At the r2SCAN level, Er2Cu(SO4)2(TeO3)2 (space group P-1, #2) (remark: without LO-TO splitting) shows a top optical phonon of 1187 cm⁻¹.